Calculated properties

1. orthorhombic Y2RhGe (Amm2): PBEsol+DMFT long-time d-shell moment in the paramagnet (maximum over sites) 0.045 μ_B, maximum instantaneous local moment of a d shell 1.188 μ_B, QP mass enhancement 1.026
2. lithium niobite (LiNbO2), -3% [11-20] uniaxial strain: PBEsol+DMFT long-time d-shell moment in the paramagnet (maximum over sites) 0.000 μ_B, maximum instantaneous local moment of a d shell 1.511 μ_B